Simulation summary

hexagonal Pr3PdPt2Al3 intermetallic (No. 189) by DFT-r2SCAN -> mass density 8.63 g/cm³, energy relative to competing phases 31 meV/atom, Fermi-level density of states 0.62 per eV per atom
NiCu7 (Fm-3m) by Meep, on r2SCAN -> image contrast of the mask's dense lines 94.1 %, mask's best-focus shift between two pitches 12.5 nm
triclinic CaGa2O8Si2 (No. 2) by r2SCAN+rVV10 -> maximum M2 (longitudinal acoustic mode) 1.36 10⁻¹⁵ s³/kg, highest value of the Brillouin figure n⁷p²/(ρv) 59.0 10⁻⁹ m² s/kg, pressure coefficient of the mean refractive index 3.63 10⁻³ per GPa, maximum stress-optic coefficient 6.61 per TPa
zircon-type yttrium orthoarsenate, start: r²SCAN by G₀W₀@r2SCAN -> smallest direct energy gap from single-shot GW with r²SCAN orbitals and eigenvalues 7.27 eV, Eg,dir − Eg (G0W0 on r2SCAN) 0.00 eV
orthorhombic cobalt copper germanide (Co2CuGe2) (No. 51), (010) face by DFT-r2SCAN -> surface energy 1.47 J/m²
trigonal manganese tantalum oxide (Mn4Ta2O9) (No. 165) by r2SCAN with independent particles and HSE06's gap, where absorption reaches 1 per μm -> threshold energy hν for an absorption coefficient of 1 per micron 4.11 eV
tetragonal thallium lanthanum telluride (TlLaTe4) (No. 125) by AMSET without the carriers' screening of phonons (r2SCAN's bands fitted to HSE06's, with spin-orbit coupling) -> polar optical phonon (POP) fraction of intrinsic hole scattering at 600 K 96 %, AMSET p-type PF_best/PF_worst at 600 K and the optimal doping for the best axis 132.8, maximum p-type power factor along the best axis at 600 K from AMSET 13.0 μW/(cm K²), p-type conductivity at p = 10¹⁹ cm⁻³ and 600 K (AMSET) 35 S/cm, μh (p = 10¹⁹ cm⁻³, 600 K, AMSET) 22 cm2/V·s
orthorhombic ordered TiSn0.5Si1.5 (No. 59) by DFT-r2SCAN -> mass density 5.13 g/cm³, energy relative to competing phases 218 meV/atom, cohesive energy per atom 4.76 eV per atom, Fermi-level density of states 0.26 per eV per atom
MgZnSeS (P3m1) by r2SCAN, from the elastic constants -> longitudinal elastic wave velocity of the polycrystalline aggregate 5.04 km s⁻¹, polycrystalline transverse sound velocity 2.53 km s⁻¹, θD from the elastic constants Cij 297 K
YAl7N8 (Cm), (023) surface by DFT-r2SCAN -> surface energy 1.84 J/m²
NaRuO2 (C2/m) by r2SCAN+DMFT at 600 K, paramagnetic, with an assumed rate for phonons -> DMFT resistivity at 600 K 581 micro-ohm cm
Ca2ScSbO6 (P21/c), temperature: 300, mass of: Sc, mass: 114.8 by Boltzmann equation in r2SCAN, with Sc's mass set to 114.8 -> average lattice thermal conductivity at 300 K (BTE, r2SCAN) with the atomic mass of one element changed 6.21 W/(m K), lattice thermal conductivity along the most conductive direction at 300 K (BTE, r2SCAN, atomic mass of one element changed) 6.58 W/(m K), r2SCAN BTE phonon thermal conductivity κph in the direction of poorest heat conduction at 300 K, with one element assigned a different mass 6.03 W/(m K), lattice thermal conductivity anisotropy κ_max/κ_min at 300 K with one element's mass changed (BTE, r2SCAN) 1.09, mean phonon thermal conductivity of the isotopically pure crystal at 300 K from the Boltzmann transport equation in r2SCAN, with the mass of one element altered 6.23 W/(m K), mean phonon Γ/ω at 300 K (r2SCAN BTE, atomic mass of one species altered) 1.83 %